First-principles data

We ran PBEsol on ScAlN2 in R-3m and found that its lowest zone-center optical phonon frequency (negative if imaginary) is 217.1 1/cm, its κl,avg (300 K) is 26.11 W/(m·K), its κph(300 K) perpendicular to the c axis is 26.08 W/(m·K), its lattice thermal conductivity in the c direction at 300 K is 26.18 W/(m·K) and its direction-averaged lattice contribution to the thermal conductivity at 300 K with every element isotopically pure is 26.12 W/(m·K).

When rock-salt cadmium oxide (-1.5% (111) biaxial strain) is calculated with LDA (remark: doubtful), the average DOS within approximately ±0.2 eV of the Fermi level is 0.043 states/eV per atom.

When CuAu-I AlGaAs2 is calculated with HSE06, the calculated band gap Eg is 1.88 eV.

We ran PBEsol on Hg2ZnSe3 in P3m1 (remark: without LO-TO splitting) and found that its highest phonon wavenumber at q = 0 (without LO–TO splitting) is 213 1/cm.

When rock-salt yttrium monoselenide in Fm-3m ((001)-plane biaxial strain: +2%, cell clamped out of plane) is calculated with PBEsol, the electron-phonon resistivity at 300 K is 44.9 micro-ohm cm.

We ran MS2 on cuprite cuprous oxide and found that its calculated minimum direct energy gap is 0.721 eV. Experiment gives Cu2O (Pn-3m) a band gap of 2.0 eV (0 K).

We ran PBEsol on cadmium telluride (+1% (001) biaxial strain) and found that its lowest zone-center optical phonon frequency (negative if imaginary) is 139.0 1/cm, its κl,avg (300 K) is 6.433 W/(m·K), its κph(300 K) perpendicular to the c axis is 6.451 W/(m·K), its lattice thermal conductivity in the c direction at 300 K is 6.396 W/(m·K) and its direction-averaged lattice contribution to the thermal conductivity at 300 K with every element isotopically pure is 6.582 W/(m·K). In experiments on unstrained CdTe (F-43m), the thermal conductivity is 6.28 W/(m K) (lattice part) and the thermal conductivity is 0.06 W/(cm K) (298 K, approximate value).

We ran PBEsol on MgZnO2 in R3m (-0.75% (0001) biaxial strain) and found that its lowest zone-center optical phonon frequency (negative if imaginary) is 112.0 1/cm.

When Ca3PbS4 in Pm-3m is calculated with rev-vdW-DF2, the mean atomic volume is 24.2 Å3/atom.

When CuPt-type InGaP2 is calculated with LDA (remark: doubtful: it includes the strain energy of another functional's geometry), the formation energy per atom is -0.28 eV per atom.

We ran PBEsol on NaCl-type strontium sulfide (at p = 1 GPa) and found that its polycrystalline Poisson's ratio ν (Hill average) is 0.242, its polycrystalline longitudinal sound velocity is 5.273 km s⁻¹, its aggregate shear-wave velocity VS is 3.076 km s⁻¹ and its θD from the mean sound velocity is 342.0 K.

We ran GW (G0W0@PBE) on antifluorite lithium telluride in Fm-3m (+2.4% axial strain along [111] at fixed cross-section) and found that its calculated minimum direct energy gap is 4.463 eV.